Computed values

We ran r2SCAN+rVV10 on Ba3YTe4 (space group P2/c) and found that its Y-site Vzz is 0.39 ×10²¹ V/m² and its electric field gradient asymmetry η at the yttrium nucleus is 0.17.
We ran r2SCAN on CaRhSn (space group P4/nmm) and found that its Sn-site Vzz is -3.58 ×10²¹ V/m² and its electric field gradient asymmetry η at the tin nucleus is 0.00.